MgV2P2O10 [No. 12], aluminum-for-vanadium substitution, 1/6 substitution / HSE06 / substitutional energy: 1.46 eV
MoSi7C8 [No. 119], antimony-for-silicon substitution (site 1 of 2), 1/14 substitution / r2SCAN / substitutional energy: 4.02 eV
Ge7C [No. 25], aluminum-for-germanium substitution (site 1 of 5), 1/56 substitution / PET-OMat-S (machine-learned potential) / substitutional energy: 0.25 eV
ScCu4In3O8 [No. 10], sulfur-for-oxygen substitution (site 2 of 4), 1/16 substitution / r2SCAN+rVV10 (remark: doubtful: it includes the strain energy of another functional's geometry) / substitutional energy: 2.71 eV
Cr4ZnC2P [No. 187], indium-for-zinc substitution, 1/4 substitution / HSE06 (remark: doubtful: it includes the strain energy of another functional's geometry) / substitutional energy: -8.66 eV
Mg4RhAu2Ag [No. 166], calcium-for-magnesium substitution (next to 3 Ag, 4 Au, 6 Mg and 1 Rh), 1/16 substitution / HSE06 / substitutional energy: 0.57 eV
Ba2ScBiO6 [No. 225], tin-for-bismuth substitution, 1/4 substitution / HSE06 (remark: doubtful: it includes the strain energy of another functional's geometry) / substitutional energy: -0.35 eV
TlPbBr3 [No. 63], selenium-for-bromine substitution (2-fold site), 1/18 substitution / BLYP (remark: doubtful: it includes the strain energy of another functional's geometry) / substitutional energy: 2.04 eV
SrPdF4 [I4/mcm], Pb substituting for Sr, 1 in 4 / WC (remark: doubtful: it includes the strain energy of another functional's geometry) / substitutional energy: 4.89 eV
MoVSe2Te2 [No. 156], tantalum-for-vanadium substitution, 1/4 substitution / r2SCAN+rVV10 / substitutional energy: -0.17 eV
Au3Ag2Zn2 [No. 12], aluminum-for-zinc substitution, 1/8 substitution / PET-MAD-S 1.6 (machine-learned potential) / substitutional energy: -0.15 eV
Mn3GeC [No. 166], lead-for-germanium substitution, 1/7 substitution / PBEsol / substitutional energy: 1.58 eV
CaRuO4 [No. 141], sodium-for-calcium substitution, 1/6 substitution / PBEsol / substitutional energy: 3.42 eV
Ga2TeSe [No. 187], chlorine-for-tellurium substitution, 1/8 substitution / PET-OMat-S+D3(BJ) (machine-learned potential) / substitutional energy: -0.72 eV
Na2AgP [No. 63], lead-for-sodium substitution, 1/16 substitution / r2SCAN+rVV10 / substitutional energy: 1.57 eV
La2PtCu3Al4 [No. 115], silicon-for-aluminum substitution (site 2 of 3), 1/16 substitution / r2SCAN+SOC / substitutional energy: -0.21 eV